Computed values

Calculations on Si-doped zinc-blende ZnO (2.08% of cation sites) with 2.08% compensating cation vacancies (stress-free, one quasi-random Zn46SiO48 cell) with r²SCAN+rVV10 yield a mean atomic charge of Zn from Bader analysis of 1.28 e, a mean atomic charge of Si from Bader analysis of 3.29 e and a mean atomic charge of O from Bader analysis of -1.30 e.
With r²SCAN+rVV10, we obtain for wurtzite ZnO with Li on 8.33% of the cation sites and Al on 8.33% of the cation sites (stress-free, one quasi-random Zn40Li4Al4O48 cell) a mean atomic charge of Zn from Bader analysis of 1.28 e.
Calculations on silicon-doped, cation-deficient ZnO, hexagonal BN-like polymorph with planarity enforced, 4.17% dopant and 4.17% compensating vacancies on cation sites (stress-free, one quasi-random Zn44Si2O48 cell) with r²SCAN+rVV10 yield a mean atomic charge of Zn from Bader analysis of 1.31 e, a mean atomic charge of Si from Bader analysis of 3.29 e and a mean atomic charge of O from Bader analysis of -1.34 e.